SnCu3 [P63/mmc], substitutional Ir impurity at the Cu site (Ir_Cu), sublattice concentration 1/18 by DFT-HSE06 (remark: doubtful) → substitutional energy 0.0 eV
Ti5S4 [I4/m] by DFT-r2SCAN → heat of formation -1.4 eV per atom
(100) AlSiP3 surface [Pnma], 8.8 Å thick film by DFT-HSE06 (remark: doubtful: the cells may differ in a second way, such as a distortion that only some of them made, so their differences needn't come from the stated change) → computed lowest direct band-gap energy E_dir 1.321 eV
Pb4S3Se [R-3m], Ga substituting for Pb (next to 6 S), 1 in 16 by DFT-r2SCAN (remark: doubtful: the cells may differ in a second way, such as a distortion that only some of them made, so their differences needn't come from the stated change) → unit cell dimension a 4.250 Å, unit cell dimension c 41.62 Å, mean distance between the dopant and its 6 nearest neighbours 2.894 Å, ΔV/V (per-atom volumes) -0.732 %
SnHf2S6 [P-31m], 2D sheet, 3 layers thick by HSE06+D3 → ionization energy 7.2 eV
CrCdO6I [P312] by r²SCAN+rVV10 (remark: not the ground state) → largest local magnetic moment (spin contribution) 2.500 Bohr magnetons
CoRuSc6 [I4/mmm] by MACE-MPA-0 (machine-learned potential) → c44 37.34 GPa, ν_VRH 0.275, longitudinal sound speed in the polycrystalline material 4.749 km s⁻¹, vt (polycrystal) 2.645 km s⁻¹, Debye characteristic temperature from elastic data 319.9 K
(101) Rb2TeBr4I2 surface [I4/m], 19.1 Å thick film by DFT-r2SCAN → conduction band minimum below the vacuum level 4.1 eV
AgYSSe [P21] by DFT-PBEsol → V/N 22 A^3/atom
AuCaSrSi3 [Fmmm] by DFT-HSE06 → near-Fermi-level density of states (DOS, window half-width ≈ 0.4 eV) 0.143 states/eV per atom
AlPd2 [I4/mmm] by DFT (LDA) (remark: doubtful: it includes the strain energy of another functional's geometry) → heat of formation -0.8 eV per atom
ScPt3Al2 [P63/mmc] by DFT-r2SCAN → V/N 16 A^3/atom
ZrP [R3m], neutral P-site vacancy (V_P) (site 1 of 2), 28-atom simulation cell, P-rich chemical potentials by DFT-r2SCAN → defect formation energy 3.9 eV
Fe4NbHf5 [P4/mmm] by DFT-r2SCAN (remark: doubtful) → near-Fermi-level density of states (DOS, window half-width ≈ 0.2 eV) 0.377 states/eV per atom
NbO [Pm-3m], (110) surface, 3.9 Å film by optB88-vdW (remark: doubtful: it includes the strain energy of another functional's geometry) → surface energy γ 2.9 J/m2
Zr3S3Se2Te [P3m1], substitutional P impurity at the Se site (P_Se) (site 2 of 2), x_P = 7.14% by HSE06+D3(BJ) → near-Fermi-level density of states (DOS, window half-width ≈ 0.4 eV) 0.105 states/eV per atom
Pt3RuCa2Si4 [P-4m2], neutral antisite Ca on the Si sublattice (Ca_Si) (site 2 of 3), 40-site supercell, all Δμ = 0 relative to the elemental phases by DFT-HSE06 (remark: doubtful: it includes the strain energy of another functional's geometry) → defect formation energy 0.8 eV
(100) Hg5Mn2 surface [P4/mbm], 14.6 Å thick film by PBEsol+DMFT → computed band gap Eg 0.0 eV
(10-10) Sc2YS3 surface [P-3m1], 6.4 Å thick film by DFT-r2SCAN → ⟨dNN⟩ 2.533 Å, film thickness measured between the outermost atomic centers 5.514 Å, shortest nearest-neighbor distance 2.486 Å
V3Al [Pm-3n], Re substituting for Al, 1 in 8 by PET-MAD-S 1.6 (machine-learned potential) → substitutional energy -0.4 eV
Mo3VNb [Cmcm] by DFT-PBEsol → computed band gap Eg 0.0 eV
Nb3CoC4 [Pm-3m] by DFT-r2SCAN → near-Fermi-level density of states (DOS, window half-width ≈ 0.4 eV) 0.348 states/eV per atom, spin polarization ratio near the Fermi energy 10.89 %, shear modulus (VRH average) 181.4 GPa, Hill-averaged Young's modulus 451.3 GPa, largest local magnetic moment (spin contribution) 1.276 Bohr magnetons, ν_VRH 0.244
Al5TaTi4 [P4/mmm] by DFT-r2SCAN → computed band gap Eg 0.0 eV
Au3AgCa2Si2S8 [P2] by DFT-HSE06 → median photon energy of the optical transitions 6.633 eV